DFT results

According to r²SCAN, a Zn atom (bonded to 4 O and 1 H; to 5 O without the defect; 1.80 Å from the defect) at an O vacancy holding one H (charge -1; as H on metal; the missing O was bonded to 1 In and 2 Zn; nearest metals Zn at 1.9 Å, Zn at 2.2 Å, In at 2.4 Å, In at 2.8 Å and Zn at 3.1 Å) in amorphous In-Ga-Zn-O (In:Ga:Zn = 2:1:3) (remark: such values missed their lab check; a learned potential made the glass; it may ionize in a larger cell; metals trap two of the electrons, and in HSE06 such forms are almost never as stable as charge +1) has a ⁶⁷Zn quadrupolar coupling constant C_Q of -21.5 MHz and an EFG asymmetry parameter η of 0.75. At the RPBE level, the coincidence interface of Ir(111) with N-terminated wurtzite AlN(000-1) (periodic interface cell with 4:3 surface cells, 30° between the lattices, AlN strain 1% × 1%) (remark: the same calculation in r2SCAN missed its lab check; an idealized interface) shows a W_ad of 2.44 J m-2 and a W_sep (each side retains its interfacial atoms) of 3.44 J m-2. At the r2SCAN ΔSCF level, a pair made of germanium at the gallium position and fluorine at an interstitial site in wurtzite GaN (charge 0, atom: F with 1 Ge at 1.95 Å, 2 Ga at 1.99 Å and 6 N at 2.28 to 2.42 Å, part of the defect) (remark: such values missed their lab check, which had only other elements) shows a F 1s XPS chemical shift vs. F on the N site (q = +2) of -2.75 eV, an initial-state component of the F 1s XPS chemical shift, referenced to fluorine substituting for nitrogen in the +2 charge state of -3.32 eV and a F 1s XPS shift due to final-state effects (referenced to fluorine substituting for nitrogen in the +2 charge state) of 0.57 eV. At the a collision-limit estimate on ωB97M(2)//PBE0-D3(BJ) level, the gas-phase reaction IrCl2 → IrCl + Cl (remark: not checked against measurements; spin-orbit coupling is treated only roughly) shows an upper bound on log10(k∞/s⁻¹) at 200 °C of -26.9, an upper bound on log10(k∞/s⁻¹) at 300 °C of -19.3 and an upper bound on log10(k∞/s⁻¹) at 400 °C of -13.9. At the HSE06 ΔSCF on r2SCAN+rVV10 geometries level, a C atom (in CO; bonded to O, and to C and Si of the surface) of reacted CO (turned into C2H3O (with CH3 from the slab, on Si)) on CH3-terminated α-cristobalite SiO2(101) (4.9 Si-CH3/nm²) (coverage = 0.61/nm2) (remark: its lab check passed, but had no case like this; other products may be lower; less sure, as electrons probably drifted into a level that the hole pulls down) shows a C 1s binding energy (referenced to the vacuum level of the adsorbate-free surface, calibrated to one measured line) of 292.04 eV. According to HSE06 on r2SCAN+rVV10 geometries, the α-PbO2 phase of TiO2 with 1 B substituting for Ti and 1 F for O per 8-formula-unit cell (lowest-energy config. found, stress σ = 0) (remark: the same calculation in r2SCAN+rVV10 missed its lab check; these methods wrongly put other TiO2 phases below rutile; the α-PbO2-type cell's phonons weren't tested) has an energy with the rutile phase taken as zero of 22.8 meV per formula unit. According to r2SCAN with half a core hole, an O atom (neighbours Zn at 1.84 Å (which has 3 O), Zn at 2.01 Å (4 O), Zn at 2.08 Å (4 O), Zn at 2.35 Å (5 O); 3.54 Å from the defect) at an O vacancy (charge +2; the missing O was bonded to 1 In and 3 Zn; nearest metals In at 2.1 Å, Zn at 2.3 Å, Zn at 2.7 Å, Zn at 3.1 Å and Zn at 3.2 Å) in amorphous indium zinc oxide with an atomic In:Zn ratio of 1:3 (broadened by 1 eV, energy scale aligned to the experimental peak of ZnO) (remark: not checked against measurements; a learned potential made the glass) has a X-ray absorption cross-section σ at O K-edge peak 1 of 3 of 1.08 Mb, a cross section at the 2nd of 3 maxima in the O K-edge NEXAFS of 0.65 Mb and a photoabsorption cross-section σ at the 3rd of 3 O K-edge peaks of 0.56 Mb. At the HSE06 ΔSCF on r2SCAN geometries level, an In atom (neighbours O at 2.08, 2.09, 2.14, 2.18 and 2.20 Å; nearest metal In at 3.16 Å; 2.32 Å from the defect) at an O vacancy (charge +2; the missing O was bonded to 4 In; nearest metals In at 2.3 Å, In at 2.5 Å, In at 2.5 Å, In at 2.6 Å and In at 3.1 Å) in amorphous In2O3 (remark: not checked against measurements; a learned potential made the glass; without the cell's charged background, about 0.2 eV higher per unit of positive charge) shows an In 3d XPS binding energy shift vs. the mean over In atoms in the defect-free film of 0.26 eV. At the PBEsol level, Ge segregated at the Σ9 (114)[1-10] symmetric tilt grain boundary in bcc Mo (solute coverage of one atom per 0.84 nm²) (remark: the same calculation in r2SCAN missed its lab check) shows an impurity segregation energy from substitutional solution in bulk molybdenum, energetically most favourable site (negative if bound) of -1.06 eV. At the r2SCAN on r2SCAN+rVV10 geometries level, the reaction Si-F + HBr → Si-Br + HF of one molecule with one Si-F bond in FSG (SiOF) with 7 at.% F (modeled as Si36F8O68) (mean from a sample of 3 typical bonds) (remark: barely checked against measurements; the glass is a bond-switching model; probably about 0.2 eV too low, to judge by coupled cluster on molecules) shows a relative TS energy ΔE_TS (w.r.t. the gas-phase reactant and guest-free glass) of 1.95 eV and an activation energy relative to the molecule's lowest-energy state next to the bond of 1.97 eV. According to LDA on r2SCAN+rVV10 geometries, the (100) 180° domain wall in orthorhombic Pca21 ZrO2 (with the tetragonal pattern reversed and the polar layers in register, strained across the polar axis by 0% along a and +3% along b) (remark: not checked against measurements) has a wall energy of 272.8 mJ/m² and an energy barrier for rigid translation of the entire wall by one step, O crossing the cation plane of 16.6 mJ/m². At the r2SCAN ΔSCF on r2SCAN+rVV10 geometries level, a B atom (bonded to 4 H and B; one of 2 alike) of gaseous diborane (B2H6) (gas phase, single molecule) shows an E_B(B 1s) (E_vac = 0, calibrated to one experimental line) of 196.80 eV, a B 1s core-level shift with respect to B bound to 3 Cl atoms in gaseous BCl3 of -3.18 eV, an initial-state contribution to the B 1s core-level shift relative to B bonded to 3 Cl in gas-phase BCl3 of -3.75 eV and a final-state relaxation contribution to the B 1s chemical shift from boron bonded to 3 chlorine atoms in the free BCl3 molecule of 0.57 eV.